Calculations on NbMo3As4 (Pm, no. 6) with PW91 yield an average DOS within approximately ±0.2 eV of the Fermi level of 0.575 states/eV per atom.
With PBE+SOC, we obtain for WRu (P4/mmm, no. 123) an average DOS within approximately ±0.2 eV of the Fermi level of 1.027 states/eV per atom and a Fermi velocity averaged over the Fermi surface of 5.678 10⁵ m/s.
Calculations on Ta3MoC4 (Pm-3m) with DFT (LDA) yield an average DOS within approximately ±0.2 eV of the Fermi level of 0.413 states/eV per atom.
With DFT (LDA), we obtain for Cu3Sn (Pmmn, no. 59) (at 3 GPa) an average DOS within approximately ±0.2 eV of the Fermi level of 0.277 states/eV per atom.
Calculations on LuNi5 (P6/mmm, no. 191) (+2% uniaxial strain along [1-100], other dimensions held) with DFT-PBEsol yield an average DOS within approximately ±0.2 eV of the Fermi level of 1.069 states/eV per atom, a DOS spin polarization near EF of -37.14 % and a maximum site-projected spin moment of 0.386 μ_B.
With WC, we obtain for W2C (P-31m) (-0.75% biaxial strain in the (0001) plane) an average DOS within approximately ±0.2 eV of the Fermi level of 0.584 states/eV per atom.
With DFT (LDA), we obtain for TaNbC2 (P-6m2) (+0.8% biaxial strain in the (0001) plane) an average DOS within approximately ±0.2 eV of the Fermi level of 0.421 states/eV per atom, a Fermi velocity averaged over the Fermi surface of 6.375 10⁵ m/s, a strain energy per atom of 3.076 meV per atom and an average in-plane normal stress (+ tensile, − compressive) of 4.694 GPa.
With LAK, we obtain for PbGe9 (Imm2) (-3% uniaxial strain along [100]) an average DOS within approximately ±0.2 eV of the Fermi level of 0.051 states/eV per atom.
Calculations on MoSbF (P-6m2, no. 187) with MS2 yield an average DOS within approximately ±0.2 eV of the Fermi level of 0.688 states/eV per atom, a DOS spin polarization near EF of -29.62 % and a maximum site-projected spin moment of 0.434 μ_B.
Calculations on ScP2 (P6/mmm, no. 191) with DFT (LDA) yield an average DOS within approximately ±0.2 eV of the Fermi level of 0.480 states/eV per atom and a Fermi velocity averaged over the Fermi surface of 8.171 10⁵ m/s.
With DFT-PBE, we obtain for PtSi (P63mc) an average DOS within approximately ±0.2 eV of the Fermi level of 0.310 states/eV per atom, a Fermi velocity averaged over the Fermi surface of 9.595 10⁵ m/s, a Voigt–Reuss–Hill shear modulus of 9.68 GPa, a Young's modulus (Voigt–Reuss–Hill average) of 28.14 GPa, an energy relative to the Pnma phase of 271.1 meV per atom and an isotropic Poisson ratio (VRH) of 0.454.
Calculations on MgSnSb2 (R3m) (on the lattice of MgSnBi2) with DFT (LDA) (remark: doubtful) yield an average DOS within approximately ±0.2 eV of the Fermi level of 0.223 states/eV per atom.